Task: estimate the optB86b-vdW result for monoclinic Ca4Pd4ZnAg (C2/m).
Answer: density of states within about 0.2 eV of the Fermi level 0.390 states/eV per atom

Task: estimate the r²SCAN result for orthorhombic Al2Ga4PAs5 (Pmm2).
Answer: formation energy -0.52 eV per atom

Task: estimate the PET-OMAD-S (machine-learned potential) result for tetragonal YCu3P (I4mm).
Answer: formation energy -0.57 eV per atom

Q: What does Stillinger-Weber (force field) give for Zn4SeS2Te (Cm)?
A: The volume is 22.9 Å³ per atom.